When a surface Al atom (bonded to 6 Al, and to Cl of the adsorbate; 0.3 Å above the adsorbate-free surface's top heavy atom) beside the adsorbed product of the step AlCl3 → AlCl2* + Cl* on adsorbate-free Al (111) facet (surface concentration Γ = 0.91 nm⁻²) is calculated with r2SCAN+rVV10 (remark: the product may have lower forms), the smallest bond length d(Al–Al) is 2.80 angstrom, the upper end of the Al–Al bond-length range is 2.88 angstrom and the r(Al_surf–Cl_ads) is 2.19 angstrom.